ScMnBe4 (P63mc) was studied in r²SCAN, where its crystal density equals 3.40 g/cm^3, its decomposition energy (negative if stable) equals 34 meV atom⁻¹, its atomisation energy per atom equals 3.91 eV atom⁻¹ and its D(E<sub>F</sub>) equals 0.31 per eV per atom.
CsTi2OTe2 (P4/mmm) (double counting: fixed, kelvin: 600) was studied in PBEsol+DMFT at 600 K with no U on the anions and a fixed double counting, paramagnetic, where its DMFT gap in the paramagnetic phase equals 0.0 eV, its effective mass enhancement from dynamical mean-field theory equals 1.6, its γ per formula unit (DMFT) equals 11.3 mJ/(mol K²), its maximum persistent local magnetic moment along one axis in the paramagnetic state (DMFT) equals 0.4 μB and its largest instantaneous local magnetic moment along one axis from DMFT equals 1.61 μB.